TiMnP (P-62m), no spin by r2SCAN -> E_form -0.94 eV atom⁻¹
CsH3 (R3m) by an optimally tuned hybrid (PBE-based) -> tuned short-range Fock exchange fraction α 36.5 %, ⟨r²⟩ − ⟨r⟩² of the Wannier function used for tuning 2.89 Å²
SiH₂Br₂ (#11) by r²SCAN+D4 -> net spin moment 0.00 μB/atom
K2SeBr6 (Fm-3m) by r2SCAN -> ε_∞ (r2SCAN) 4.48
GdCrS₃ (#62) by PBE -> crystallographic density D_x 5.54 g cm⁻³, energy above the convex hull of competing phases 14 meV per atom, cohesive energy (E_coh) 4.80 eV atom⁻¹; vs experiment: GdCrS3 (monoclinic, P21/c): density = 5.29 g/cm³ (X-ray density)
ZnCrSe2 (I-42d) by PBE -> volume per atom 24.0 Å³ per atom
Ti₂B₅ (#166) by r2SCAN -> E_form -0.55 eV atom⁻¹
ScMnGa (#74) by r2SCAN -> volume per atom 17.1 Å³ per atom